DFT results

LAK ΔSCF on r²SCAN geometries run on amorphous In-Ga oxide (In:Ga = 1:1), In atom (with a share of the trapped electrons; neighbours O at 2.14, 2.16, 2.30, 2.31 and 2.38 Å; nearest metal In at 3.02 Å; 3.11 Å from the defect) at interstitial H (charge -1; as a hydroxyl; nearest metals Ga at 2.4 Å, Ga at 2.4 Å, Ga at 2.6 Å, In at 2.9 Å and In at 3.1 Å) (remark: not checked against measurements; a learned potential made the glass; it may ionize in a larger cell; metals trap two of the electrons, and in HSE06 such forms are almost never as stable as charge +1; includes a lasting rearrangement of the glass; without the cell's charged background, about 0.2 eV higher per unit of positive charge) finished: In 3d binding energy relative to the average for indium in the defect-free film = -0.09 eV
r²SCAN-D4//ωB97X-D3(BJ) run on gas-phase dissociative electron attachment e⁻ + HfCl(OMe)2 → HfCl(OMe) + OCH3⁻ (remark: not checked against measurements; the spin-orbit correction may lower a closed shell slightly too much) finished: thermochemical threshold E_th(0 K) = 3.78 eV
rev-vdW-DF2 run on Si(001)-2x1 with a chemisorbed Cl layer, band of the Ge-Cl stretch of Cl bonded to Ge (one mode per cell) at the reacting site before the step GeH4(g) + Cl* → GeH3* + HCl(g) (at a surface Ge atom next to Si), 2.4 nm² cell finished: harmonic frequency = 383 1/cm
GGA-PBEsol run on single Mo adatom on hydroxylated α-Al2O3(0001), with 15.3 bridging OH per nm², unreacted with the surface (remark: the same calculation in r2SCAN+rVV10 missed its lab check; rests on an intact structure that is metastable against reacting with the surface) finished: E_b = E_slab + E_atom − E_slab+atom = 0.43 eV
r2SCAN meta-GGA run on amorphous InGaZnO4 of low density (4.75 g/cm³), O atom (bonded to 2 In and 1 Ga; 3.99 Å from the defect) at an O vacancy holding one H (charge +1; as H on metal; the missing O was bonded to 1 Ga and 2 Zn; nearest metals Ga at 1.8 Å, Zn at 2.1 Å, Zn at 2.8 Å, In at 3.1 Å and Ga at 3.7 Å) (remark: not checked against measurements; a learned potential made the glass; without the cell's charged background, about 0.2 eV higher per unit of positive charge; with the core hole its sign may differ) finished: initial-state ΔBE(O 1s) vs. the O mean in the defect-free film = -0.03 eV, initial-state chemical shift of the O 1s XPS binding energy from the same atom's defect-free value = 0.05 eV
r²SCAN-D4//ωB97X-D3(BJ) run on dissociative attachment process e + SO2Br2 → Br⁻ + SO2Br in the gas phase (remark: not checked against measurements) finished: thermochemical threshold E_th(0 K) = -1.49 eV
HSE06 (partly with r²SCAN force constants) + T-matrix and Boltzmann transport run on AlAs, C at the As position, charge -1, no free-carrier scattering, 1e20 defects/cm³, 300 K, relaxation-time approximation (remark: the same calculation in r2SCAN missed its lab check on dopants that give free carriers; the defect's scattering is probably a little low) finished: vibrational frequency below which modes carry 50% of the phonon heat flux = 1.7 THz, Λ_ph at 50% cumulative κ_ph = 420 nm
r²SCAN+rVV10 run on freestanding (111)-oriented ZrO2 thin film 5 cation layers thick, cut from the ferroelectric orthorhombic Pca2_1 phase, polar axis c, with 2 × (O replaced by 2 F) on each face per 46 Å² cell (remark: not checked against measurements; it may have no barrier to the lower form; only metastable) finished: (d_1,2 − d_bulk)/d_bulk for cation planes numbered from the +P face = 2.2 %, (d_2,3 − d_bulk)/d_bulk for cation planes numbered from the +P face = 1.2 %, (d_3,4 − d_bulk)/d_bulk for cation planes numbered from the +P face = 1.0 %, (d_4,5 − d_bulk)/d_bulk for cation planes numbered from the +P face = 1.3 %